Calculated properties

MgSnSb2(11-20) slab (#160), 9.3 Å thick film by PBEsol → ionisation energy 4.8 eV
HfSSe (#11), sheet, 1-layer by PBE+D3(BJ) → electron affinity χ 5.0 eV
TaMoS2Te2 (#156), As_S (next to 3 Mo), substitution level 1/8 by LDA (remark: doubtful: it includes the strain energy of another functional's geometry) → substitution energy E_sub 1.6 eV
HfSn3Te4S4, sheet by HSE06 → theoretical band gap 0.0 eV